DFT results

## Hg7O3Cl2 [Pbcm]
DFT-r2SCAN results
number of electrons in occupied 5d states per Hg atom: 9.9
occupied Hg 5d band center relative to the valence band maximum: -5.65 eV
number of electrons in occupied 2p states per O atom: 5.2
occupied O 2p band center relative to the valence band maximum: -2.66 eV
number of electrons in occupied 3p states per Cl atom: 5.7
occupied Cl 3p band center relative to the valence band maximum: -2.08 eV

## Mn-Rh-Zn compound MnRh3Zn2 [Cmmm]
DFT-r2SCAN results
number of electrons in occupied 3d states per Mn atom: 5.5
occupied Mn 3d band center relative to the Fermi level: -2.66 eV
number of electrons in occupied 4d states per Rh atom: 8.6
occupied Rh 4d band center relative to the Fermi level: -2.25 eV
number of electrons in occupied 3d states per Zn atom: 10
occupied Zn 3d band center relative to the Fermi level: -6.80 eV

## Nb-Ni compound NbNi [R-3m]
DFT-r2SCAN results
number of electrons in occupied 4d states per Nb atom: 4.3
occupied Nb 4d band center relative to the Fermi level: -2.36 eV
number of electrons in occupied 3d states per Ni atom: 8.7
occupied Ni 3d band center relative to the Fermi level: -2.41 eV

## Ruddlesden–Popper SrLa2Fe2O7 [I4/mmm]
r²SCAN+U results
number of electrons in occupied 5d states per La atom: 1.2
occupied La 5d band center relative to the valence band maximum: -2.73 eV
number of electrons in occupied 4f states per La atom: 0.2
occupied La 4f band center relative to the valence band maximum: -1.94 eV
number of electrons in occupied 3d states per Fe atom: 5.7
occupied Fe 3d band center relative to the valence band maximum: -5.40 eV

## lanthanum ruthenium telluride La5Ru2Te2 [Cmce]
r²SCAN+rVV10 results
number of electrons in occupied 5s states per Te atom: 1.6
occupied Te 5s band center relative to the Fermi level: -11.75 eV
number of electrons in occupied 5p states per Te atom: 4.4
occupied Te 5p band center relative to the Fermi level: -3.52 eV

## La-Co-Sn compound La3Co4Sn4 [C2/m]
DFT-r2SCAN results
number of electrons in occupied 5d states per La atom: 2.2
occupied La 5d band center relative to the Fermi level: -2.01 eV
number of electrons in occupied 4f states per La atom: 0.2
occupied La 4f band center relative to the Fermi level: -1.38 eV
number of electrons in occupied 3d states per Co atom: 7.8
occupied Co 3d band center relative to the Fermi level: -2.20 eV

## C7H5NOS [P-1]
r²SCAN+rVV10 results
number of electrons in occupied 2p states per C atom: 2.7
occupied C 2p band center relative to the valence band maximum: -5.27 eV
number of electrons in occupied 1s states per H atom: 0.7
occupied H 1s band center relative to the valence band maximum: -6.54 eV
number of electrons in occupied 2p states per O atom: 4.7
occupied O 2p band center relative to the valence band maximum: -3.59 eV

## K7SrBi2B15O30 [R32]
DFT-r2SCAN results
number of electrons in occupied 3p states per K atom: 6.0
occupied K 3p band center relative to the valence band maximum: -12.60 eV
number of electrons in occupied 6s states per Bi atom: 1.8
occupied Bi 6s band center relative to the valence band maximum: -8.08 eV
number of electrons in occupied 6p states per Bi atom: 1.2
occupied Bi 6p band center relative to the valence band maximum: -4.57 eV

## cadmium thorium bromide CdThBr6 [R-3]
r²SCAN+rVV10 results
number of electrons in occupied 4d states per Cd atom: 10
occupied Cd 4d band center relative to the valence band maximum: -7.05 eV
number of electrons in occupied 6d states per Th atom: 2.1
number of electrons in occupied 5f states per Th atom: 0.6
occupied Th 5f band center relative to the valence band maximum: -0.73 eV
number of electrons in occupied 4p states per Br atom: 5.4

## cesium tantalum nickel sulfide CsTaNiS3 [P2_1/m]
DFT-r2SCAN results
number of electrons in occupied 5p states per Cs atom: 6.0
occupied Cs 5p band center relative to the Fermi level: -9.92 eV
number of electrons in occupied 3d states per Ni atom: 8.8
occupied Ni 3d band center relative to the Fermi level: -2.15 eV
number of electrons in occupied 5d states per Ta atom: 3.8
number of electrons in occupied 3p states per S atom: 4.7

## Sr2Fe3Sb(PO4)6 [R3]
r²SCAN+U results
number of electrons in occupied 3d states per Fe atom: 5.6
occupied Fe 3d band center relative to the valence band maximum: -5.71 eV
number of electrons in occupied 5s states per Sb atom: 0.7
occupied Sb 5s band center relative to the valence band maximum: -10.29 eV
number of electrons in occupied 5p states per Sb atom: 1.1
occupied Sb 5p band center relative to the valence band maximum: -7.11 eV

## C13H23ClO [P2_1]
r²SCAN+rVV10 results
number of electrons in occupied 3p states per Cl atom: 5.2
occupied Cl 3p band center relative to the valence band maximum: -2.32 eV

## C12H19BiCl2N2 [P-1]
r²SCAN+rVV10 results
number of electrons in occupied 6s states per Bi atom: 1.9
occupied Bi 6s band center relative to the valence band maximum: -8.58 eV
number of electrons in occupied 6p states per Bi atom: 1.8
occupied Bi 6p band center relative to the valence band maximum: -2.14 eV
number of electrons in occupied 3p states per Cl atom: 5.6
occupied Cl 3p band center relative to the valence band maximum: -1.42 eV

## La-Ni-Zn compound La3NiZn [C2/m]
DFT-r2SCAN results
number of electrons in occupied 5d states per La atom: 2.5
occupied La 5d band center relative to the Fermi level: -1.47 eV
number of electrons in occupied 4f states per La atom: 0.2
occupied La 4f band center relative to the Fermi level: -1.13 eV
number of electrons in occupied 3d states per Ni atom: 8.8
occupied Ni 3d band center relative to the Fermi level: -1.86 eV

## LiBa3RuIrO9 [P6_3mc]
DFT-r2SCAN results
number of electrons in occupied 2p states per O atom: 5.0
occupied O 2p band center relative to the valence band maximum: -3.04 eV

## silver bismuth selenide Ag5BiSe6 [C2/m]
DFT-r2SCAN results
number of electrons in occupied 4d states per Ag atom: 9.7
occupied Ag 4d band center relative to the Fermi level: -4.11 eV
number of electrons in occupied 6s states per Bi atom: 1.9
occupied Bi 6s band center relative to the Fermi level: -10.66 eV
number of electrons in occupied 6p states per Bi atom: 2.3
number of electrons in occupied 4p states per Se atom: 4.6

## Ca-Rh-Ag compound Ca6RhAg5 [Cmmm]
DFT-r2SCAN results
number of electrons in occupied 4d states per Rh atom: 9.0
occupied Rh 4d band center relative to the Fermi level: -1.64 eV
number of electrons in occupied 4d states per Ag atom: 9.9
occupied Ag 4d band center relative to the Fermi level: -5.13 eV

## potassium thallium silver bromide KTlAg2Br6 [R3]
r²SCAN+rVV10 results
number of electrons in occupied 3p states per K atom: 6.0
occupied K 3p band center relative to the valence band maximum: -12.88 eV
number of electrons in occupied 6s states per Tl atom: 1.2
occupied Tl 6s band center relative to the valence band maximum: -6.47 eV
number of electrons in occupied 6p states per Tl atom: 1.4
number of electrons in occupied 4d states per Ag atom: 9.9

## Nb-Cr compound Nb2Cr [I4/mmm]
DFT-r2SCAN results
number of electrons in occupied 4d states per Nb atom: 4.2
occupied Nb 4d band center relative to the Fermi level: -1.98 eV
number of electrons in occupied 3d states per Cr atom: 5.2
occupied Cr 3d band center relative to the Fermi level: -1.47 eV

## Y3RhPt2InGe2 [Amm2]
DFT-r2SCAN results
number of electrons in occupied 5s states per In atom: 1.1
occupied In 5s band center relative to the Fermi level: -5.99 eV
number of electrons in occupied 5p states per In atom: 2.2
occupied In 5p band center relative to the Fermi level: -2.59 eV
number of electrons in occupied 4s states per Ge atom: 1.4
occupied Ge 4s band center relative to the Fermi level: -8.84 eV

## cesium cerium protactinium sulfide Cs2Ce2PaS6 [C2/m]
r²SCAN+rVV10 results
number of electrons in occupied 5p states per Cs atom: 6.0
occupied Cs 5p band center relative to the valence band maximum: -9.74 eV
number of electrons in occupied 5d states per Ce atom: 1.7
number of electrons in occupied 4f states per Ce atom: 1.2
occupied Ce 4f band center relative to the valence band maximum: -0.58 eV
number of electrons in occupied 6d states per Pa atom: 2.3

## Fr2KSbBr6 [Fm-3m]
r²SCAN+rVV10 results
number of electrons in occupied 3p states per K atom: 6.0
occupied K 3p band center relative to the valence band maximum: -12.44 eV
number of electrons in occupied 5s states per Sb atom: 2.0
occupied Sb 5s band center relative to the valence band maximum: -7.26 eV
number of electrons in occupied 5p states per Sb atom: 2.1
number of electrons in occupied 4p states per Br atom: 5.6

## Ca-Cu-Al compound CaCu2Al4 [Pnma]
DFT-r2SCAN results
number of electrons in occupied 3d states per Cu atom: 9.7
occupied Cu 3d band center relative to the Fermi level: -4.01 eV
number of electrons in occupied 3p states per Al atom: 2.5
occupied Al 3p band center relative to the Fermi level: -3.47 eV

## Y-Pd-Bi compound YPd14Bi [P4/mmm]
DFT-r2SCAN results
number of electrons in occupied 6p states per Bi atom: 2.9
occupied Bi 6p band center relative to the Fermi level: -4.54 eV